PET-OMat-S (machine-learned potential) gives hexagonal YAgO3 [No. 185] (at a pressure of 8 GPa) a V/N of 13 A^3/atom.
GGA-PBE gives tetragonal BaMnSb2 [No. 139] (uniaxial strain ε = -0.75% along [110]) a magnetic moment of 0.0 μB/atom.
In experiments on ZrC (Fm-3m), the C44 is 159.3 GPa (cubic, single crystal, 298 K), the Poisson's ratio is 0.196, the longitudinal speed of sound is 8.24 km/s (298 K) and the Debye temperature is 649 K (calorimetric, per gram-atom of alloy, low-temperature heat capacity). GGA-PBE predicts that rock-salt ZrC [Fm-3m] has an elastic stiffness c44 of 155.7 GPa, a νH of 0.210, a longitudinal wave velocity of the polycrystalline aggregate of 8.255 km s⁻¹, an aggregate shear-wave velocity VS of 5.001 km s⁻¹ and a Debye temperature from elastic constants of 700.2 K.
GGA-PBE predicts that ZrMn6Al6 [Immm] has a maximum local spin moment of 1.700 μ_B.
LAK predicts that tetragonal LuGe2TaO6 [No. 123] has a computed electronic band gap of 0.5 eV.
PW91 predicts that Ga6NP5 [C222] (+2.4% biaxial strain in the (001) plane) has a reciprocal of the direction-averaged inverse hole effective mass of 0.158 m_e.
LDA gives Co4SiGe3 [Pm] a formation energy of -0.4 eV per atom.
GGA-PBEsol gives trigonal ordered Ga0.5Al0.5N [No. 156] (-1% (0001) biaxial strain) a V/N of 11 A^3/atom.
GGA-PBE gives tetragonal Sr2TiNbO6 [No. 123] (constrained to the Sr2ZrNbO6 lattice) a mean nearest-neighbor separation of 2.225 Å and an average of the 6 shortest interatomic distances from the Ti site of 2.064 Å.
r²SCAN gives monoclinic InGaSb2N4 [No. 6] a crystallographic density Dx of 6.075 g cm⁻³, a mean nearest-neighbor separation of 2.003 Å, a lattice parameter a of 5.200 Å, a b of 3.370 Å, a c-axis length of 7.819 Å and a β (conventional cell) of 105.0 °.
GGA-PBE gives rhombohedral ordered Ta0.75Nb0.25Co2 [No. 160] (+1.5% (0001) biaxial strain) a strain along the (0001) plane normal of -1.028 %.
LAK predicts that 2H-Ge (+3.6% (0001) biaxial strain) has a strain energy of 29.51 meV/atom and an average in-plane stress (σxx + σyy)/2 (tensile > 0) of 4.976 GPa.